Calculated properties

Within MACE-MPA-0 (machine-learned potential), WSSe (R3m) (remark: doubtful: it includes the strain energy of another functional's geometry) is found to have a heat of formation of -0.65 eV/atom. trigonal MnFe$_{2}$Ni$_{9}$ (No. 164) was studied in MEAM (force field) (remark: without LO-TO splitting), where its ω$_{max}$(Γ) equals 309 1/cm. Within PET-MAD-S 1.6 (machine-learned potential), Ga3NAsSb (P3m1) is found to have a minimum optical phonon frequency ω$_{min}$ at the Γ point (imaginary modes negative) of 33.64 1/cm. L10 NiCu (P4/mmm) was studied in GGA-PBEsol (remark: doubtful), where its D(E) averaged from about 0.2 eV below to about 0.2 eV above E$_{F}$ equals 1.141 states/eV per atom.